crystal & system & theory & remark & segregation energy of Y dopants from mid-film sites (negative if energetically favourable) [eV per Y] \\
\hline
free-standing HfO₂ slab (parent phase: tetragonal P42/nmc, orientation: (101), cation layers: 6) & indexed on a 3.6 × 3.6 × 5.2 Å cell, 1×2 cell, bare, doped with 2 Y for Hf and 1 O vacancy per 89 Å² cell, dopants in the outermost cation layer & r2SCAN on r2SCAN+rVV10 geometries & the same calculation in r2SCAN+rVV10 missed its lab check; the doped film is only metastable; the doped film is only metastable with the dopants in the middle & -0.846 \\
a free-standing (101) film of 6 cation layers cut from tetragonal (P42/nmc) ZrO2 & indexed on a 3.6 × 3.6 × 5.2 Å cell, 1×2 cell, bare, doped with 2 Y for Zr and 1 O vacancy per 91 Å² cell, dopants in the outermost cation layer & r2SCAN+rVV10 & this method missed its lab check & -0.880 \\
free-standing (1̄11) slab of monoclinic (P21/c) Hf₀.₅Zr₀.₅O₂ with 6 cation layers & Hf and Zr in alternate planes, bare, doped with 2 Y for Hf and 1 O vacancy per 44 Å² cell, dopants in the second cation layer & one-shot HSE06 on r2SCAN+rVV10 orbitals and geometries & the same calculation in r2SCAN+rVV10 missed its lab check; includes a move of the O vacancy to the surface & -0.512 \\